Computed values

We ran DFT (LDA) on Y2CoZn (Fm-3m, cubic) and found that its electronic DOS in a window of about ±0.2 eV centered on the Fermi energy is 0.745 states/eV per atom and its avg. Fermi velocity v_F is 4.211 10⁵ m/s.